Computed values

According to BLYP, a neutral Al-on-Cu antisite in IrCu2Al3 in P4/mmm (24-atom cell) has a density of states within about 0.4 eV of the Fermi level of 0.298 states/eV per atom.
According to r²SCAN, the Cd_{In} defect in hexagonal In2PdHf6 in #189 (substitution level 1/6) has a density of states within about 0.4 eV of the Fermi level of 0.895 states/eV per atom.